Computed values

formula, case, theory, remark, result
substitutional Sr atom occupying the Hf site at the (011) wall between head-to-tail 90° domains in polar orthorhombic HfO2 (Pca21), "b↔c twin, operation (a,c,b), charge state -2, defect at (0, 0, 0) in the nonpolar parent cell, one defect per 74 Å² of domain wall", r2SCAN on r2SCAN+rVV10 geometries, "not checked against measurements; the periodic cell distorts the wall's potential step; the wall slides freely from some places; the wall is held partway through a step, so it depends on the defects' spacing; uncorrected for its images' field, which can attract the wall", binding energy to the wall (positive if they attract) 0.184 eV
a vacancy of O at the 180° domain wall on (010) in polar orthorhombic (Pca21) HfO2, "with the tetragonal pattern reversed and the polar layers in register, which is locally Pbca, at +1% biaxial strain across the polar axis, charge +2, defect at (0.25, 0.75, 0.25) of the non-polar parent's cell, 3-fold O site, one defect per 53 Å² of wall", HSE06 on r2SCAN+rVV10 geometries, "not checked against measurements; uncorrected for its images' field, which can attract the wall", binding energy to the wall (positive if they attract) -0.001 eV; size of its energy difference between the two domains 0.000 eV